Computed values

S absorbed interstitially below the ferromagnetic Ni(100) surface, energetically most favourable site 2.15–4.3 Å into the slab, at 1.8 S atoms per square nanometre / RPBE on rescaled rev-vdW-DF2 geometries (remark: the same calculation in rev-vdW-DF2 missed its lab check on pure metals; a host atom moved far off its site) / absorption energy (S taken from gaseous H2S minus H2, negative if exothermic) 1.75 eV / energy relative to S on the surface 3.99 eV
subsurface interstitial H under the Si/Ti-terminated Ti5Si3(0001) surface, 2.1 H atoms/nm², most stable site 2.15 to 4.3 Å deep / rev-vdW-DF2 (remark: this method missed its lab check on pure metals) / absorption energy (H taken from gaseous ½ H2, negative if exothermic) -0.61 eV / energy relative to H on the surface 0.74 eV
subsurface interstitial F under the N-terminated ε-TaN(10-11) surface, 1.2 F atoms/nm², most stable site up to 2.15 Å deep / RPBE on rescaled rev-vdW-DF2 geometries (remark: the same calculation in rev-vdW-DF2 missed its lab check on pure metals; metastable, as a structure with a displaced host atom lies lower) / absorption energy (F taken from gaseous HF minus ½ H2, negative if exothermic) 2.29 eV / energy relative to F on the surface 4.52 eV
subsurface interstitial B under the Ni-terminated δ-Ni2Si(100) surface, cell axes with b < a < c, 1.9 B/nm², most stable site within the top 2.15 Å / rev-vdW-DF2 (remark: this method missed its lab check on pure metals; the clean slab may be magnetic) / absorption energy (B taken from gaseous BH3 minus 3/2 H2, negative if exothermic) -1.07 eV
subsurface interstitial B in stepped Rh(211), energetically most favourable site 2.15–4.3 Å into the slab, at 1.4 B atoms per square nanometre / BEEF-vdW on rescaled rev-vdW-DF2 geometries (remark: the same calculation in rev-vdW-DF2 missed its lab check on pure metals) / absorption energy (B taken from gaseous BH3 minus 3/2 H2, negative if exothermic) -1.13 eV / energy relative to B on the surface 0.72 eV
subsurface interstitial Cl under the Ti(0001) surface, 1.9 Cl atoms/nm², most stable site 2.15 to 4.3 Å deep / RPBE on rescaled rev-vdW-DF2 geometries (remark: the same calculation in rev-vdW-DF2 missed its lab check on pure metals; magnetic, but relaxed without spin) / absorption energy (Cl taken from gaseous HCl minus ½ H2, negative if exothermic) 0.57 eV / energy relative to Cl on the surface 2.99 eV
interstitially dissolved subsurface B in TiN(100), 1.4 B/nm², most stable site at depth ≤ 2.15 Å / RPBE on rescaled rev-vdW-DF2 geometries (remark: the same calculation in rev-vdW-DF2 missed its lab check on pure metals) / absorption energy (B taken from gaseous BH3 minus 3/2 H2, negative if exothermic) 3.02 eV / energy relative to B on the surface 2.08 eV
H at a subsurface interstitial site of Cu(110), energetically most favourable site 2.15–4.3 Å into the slab, at 1.8 H atoms per square nanometre / rev-vdW-DF2 / absorption energy (H taken from gaseous ½ H2, negative if exothermic) 0.52 eV
subsurface interstitial F under the Al-terminated Al3Ti(110) surface, 1.4 F atoms/nm², most stable site 2.15 to 5 Å deep / BEEF-vdW on rescaled rev-vdW-DF2 geometries (remark: the same calculation in rev-vdW-DF2 missed its lab check on pure metals) / absorption energy (F taken from gaseous HF minus ½ H2, negative if exothermic) 0.93 eV / energy relative to F on the surface 2.45 eV
phosphorus interstitial in the subsurface region of PtSi(011) (Si-terminated), cell axes with b < a < c, 1.3 P/nm², most stable site within the top 2.37 Å / RPBE on rescaled rev-vdW-DF2 geometries (remark: the same calculation in rev-vdW-DF2 missed its lab check on pure metals; metastable, as a structure with a displaced host atom lies over 1 eV lower) / absorption energy (P taken from gaseous PH3 minus 3/2 H2, negative if exothermic) 2.54 eV / energy relative to P on the surface 2.52 eV
subsurface interstitial S under the Pd(111) surface, 1.7 S atoms/nm², most stable site 2.15 to 4.3 Å deep / BEEF-vdW on rescaled rev-vdW-DF2 geometries (remark: the same calculation in rev-vdW-DF2 missed its lab check on pure metals) / absorption energy (S taken from gaseous H2S minus H2, negative if exothermic) 0.17 eV / energy relative to S on the surface 1.75 eV
boron interstitial in the subsurface region of NiAl(100) (Al-terminated), energetically most favourable site 2.15–4.3 Å into the slab, at 1.5 B atoms per square nanometre / BEEF-vdW on rescaled rev-vdW-DF2 geometries (remark: the same calculation in rev-vdW-DF2 missed its lab check on pure metals; the clean slab may be magnetic; run without spin, though it may be magnetic) / absorption energy (B taken from gaseous BH3 minus 3/2 H2, negative if exothermic) 1.58 eV
subsurface interstitial O under the Si-terminated ZrSi2(021) surface, axes c < a < b, 1.6 O atoms/nm², most stable site up to 2.58 Å deep / r2SCAN+rVV10 on rescaled rev-vdW-DF2 geometries (remark: the same calculation in rev-vdW-DF2 missed its lab check on pure metals) / absorption energy (O taken from gaseous H2O minus H2, negative if exothermic) 0.27 eV / energy relative to O on the surface 1.78 eV
subsurface interstitial F under the Mo(111) surface, 1.9 F atoms/nm², most stable site up to 2.15 Å deep / r2SCAN+rVV10 on rescaled rev-vdW-DF2 geometries (remark: the same calculation in rev-vdW-DF2 missed its lab check on pure metals) / absorption energy (F taken from gaseous HF minus ½ H2, negative if exothermic) 3.35 eV / energy relative to F on the surface 5.08 eV